{"compound": "Ta₇Ir", "space_group": "Pm3̄, No. 200", "method": "PBEsol", "resistivity at 300 K [μΩ cm]": 58.8}
{"compound": "HfZrSi2", "space_group": "Amm2", "method": "PBEsol", "resistivity at 300 K [μΩ cm]": 11.9}
{"compound": "PdAgSn₄", "space_group": "P4/mmm, No. 123", "method": "PBEsol", "resistivity at 300 K [μΩ cm]": 16.2}
{"compound": "ordered NbW₀.₅Mo₀.₅", "space_group": "P4/mmm, No. 123", "method": "PBEsol", "resistivity at 300 K [μΩ cm]": 4.4}
{"compound": "NbWRuC₃", "space_group": "Cm, No. 8", "method": "PBEsol", "resistivity at 300 K [μΩ cm]": 35.4}
{"compound": "Sc₄Sb₃Se", "space_group": "Pm3̄m, No. 221", "method": "PBEsol", "resistivity at 300 K [μΩ cm]": 26.7}
{"compound": "TaZr3Ga2", "space_group": "Fmm2", "method": "PBEsol", "resistivity at 300 K [μΩ cm]": 36.9}
{"compound": "MgZr₄Ag", "space_group": "P4/mmm, No. 123", "method": "PBEsol", "resistivity at 300 K [μΩ cm]": 47.2}
{"compound": "TiMo₂GaC₂", "space_group": "P6₃/mmc, No. 194", "method": "r²SCAN", "resistivity at 300 K [μΩ cm]": 54.5}
{"compound": "ZrNbTiN₃", "space_group": "P3̄m1, No. 164", "method": "PBEsol", "remark": "doubtful", "resistivity at 300 K [μΩ cm]": 76.5}
{"compound": "TaAsP", "space_group": "P4/nmm, No. 129", "method": "PBEsol", "resistivity at 300 K [μΩ cm]": 33.1}
{"compound": "W₂TaB₂", "space_group": "P4/mbm, No. 127", "method": "r²SCAN", "resistivity at 300 K [μΩ cm]": 30.1}
{"compound": "Ca3Pd2", "space_group": "Immm", "system": "on the lattice of Ca3Ag2", "method": "PBEsol", "resistivity at 300 K [μΩ cm]": 24.7}
{"compound": "Ti₂CAs", "space_group": "P6₃/mmc, No. 194", "method": "PBEsol", "resistivity at 300 K [μΩ cm]": 26.8}
{"compound": "SrRh₂Sn₂", "space_group": "I4/mmm, No. 139", "method": "PBEsol", "resistivity at 300 K [μΩ cm]": 19.1}
{"compound": "TaTiC", "space_group": "Cm, No. 8", "system": "in the TaVC lattice", "method": "PBEsol", "resistivity at 300 K [μΩ cm]": 87.5}